Simulation summary

| compound | space group | system | theory | remark | result |
|---|---|---|---|---|---|
| rhombohedral Sc2AuAl3 | R-3m | - | TASK | - | density of states within about 0.4 eV of the Fermi energy 0.592 states/eV per atom |
| rhombohedral MnGa4 | R-3m | As_Mn, 1 out of 6 | HSE06 | - | density of states within about 0.4 eV of the Fermi energy 0.287 states/eV per atom; DOS spin polarization near EF -1.13 %; cell spin magnetic moment 2.783 Bohr magnetons; largest local spin magnetic moment μ_spin 3.061 Bohr magnetons |
| monoclinic Ta3W5C3N5 | Pm | neutral Va_N (site 1 of 5), periodic cell with 32 atoms | TM | - | density of states within about 0.4 eV of the Fermi energy 0.450 states/eV per atom |
| orthorhombic ScNiP | Pnma | - | OFR2 | - | density of states within about 0.4 eV of the Fermi energy 0.258 states/eV per atom |
| Al3N2As | P3m1 | neutral N vacancy (site 3 of 4), 36-atom cell | mBEEF | - | density of states within about 0.4 eV of the Fermi energy 0.167 states/eV per atom |
| Ti2VMoC4 | R3m | W substituting for V, 1 in 4 | HSE06 | - | density of states within about 0.4 eV of the Fermi energy 0.261 states/eV per atom |
| monoclinic CsPd2F5 | C2/m | neutral F_i, periodic cell with 32 atoms | r²SCAN | doubtful: the cells may differ in a second way, such as a distortion that only some of them made, so their differences needn't come from the stated change | density of states within about 0.4 eV of the Fermi energy 0.431 states/eV per atom |
| tetragonal Rh4PdAl5 | P4/mmm | neutral Va_Pd, periodic cell with 40 atoms | PBEsol | - | density of states within about 0.4 eV of the Fermi energy 0.300 states/eV per atom |
| Yb2MnS4 thiospinel | - | neutral Va_Yb, periodic cell with 28 atoms | r²SCAN | 4f moments left out | density of states within about 0.4 eV of the Fermi energy 0.275 states/eV per atom; DOS spin polarization near EF 99.76 %; cell spin magnetic moment 17 Bohr magnetons; largest local spin magnetic moment μ_spin 4.177 Bohr magnetons |
| tetragonal Sc2Rh5B2Ge | P4/mbm | As_Ge, 1 out of 4 | r²SCAN+SOC | - | density of states within about 0.4 eV of the Fermi energy 0.255 states/eV per atom |
| monoclinic Y4C2Te | P21/m | Se_Te, 1 out of 4 | LDA | - | density of states within about 0.4 eV of the Fermi energy 0.527 states/eV per atom |
| PdTe4 | P-1 | - | LDA | - | density of states within about 0.4 eV of the Fermi energy 0.558 states/eV per atom |
| hexagonal TaNbW2S8 | P-6m2 | N_S (site 2 of 4), 1 out of 24 | r²SCAN | - | density of states within about 0.4 eV of the Fermi energy 0.380 states/eV per atom |
| tetragonal La2MnIr3Si4 | P-4m2 | neutral Va_Si (site 2 of 3), periodic cell with 30 atoms | r²SCAN | - | density of states within about 0.4 eV of the Fermi energy 0.613 states/eV per atom; DOS spin polarization near EF 3.54 %; cell spin magnetic moment 9.882 Bohr magnetons; largest local spin magnetic moment μ_spin 3.605 Bohr magnetons |
| CoIn4 | R-3m | Ga substituting for In (12-fold site), 1 in 28 | HSE06 | - | density of states within about 0.4 eV of the Fermi energy 0.338 states/eV per atom |
| La3W2N6 | I4/mmm | neutral B interstitial, 33-atom cell | PBEsol | - | density of states within about 0.4 eV of the Fermi energy 0.285 states/eV per atom |